Calculated properties

Crystal; Method; Remark; Base-10 logarithm of the high-pressure limiting rate constant (in s⁻¹) at 200 °C; Base-10 logarithm of the high-pressure limiting rate constant (in s⁻¹) at 300 °C; Base-10 logarithm of the high-pressure limiting rate constant (in s⁻¹) at 400 °C
gas-phase reaction SnH3(NMe2) → SnH2 + HNMe2; transition-state theory on PBE0-D3(BJ); not checked against measurements; -5.9; -2.6; -0.2